Computed values

Calculations on a sulfur-on-oxygen substitution (site 2 of 5) in lanthanum bismuth oxide La2BiO5 (C2) (1 in 20) with hybrid DFT (HSE06) yield a calculated widest DOS gap near the Fermi level E_F of 1.662 eV and a calculated energy separation between the highest filled and lowest empty states of 1.662 eV.